* Al4 Cu1 Pt3 [R3]: GGA-PBEsol density of states within about 0.4 eV of the Fermi energy 0.214 states/eV per atom, G_Hill 65.27 GPa, Hill-averaged Young's modulus 174.9 GPa, c11 274.9 GPa, c12 144.9 GPa, c13 133.2 GPa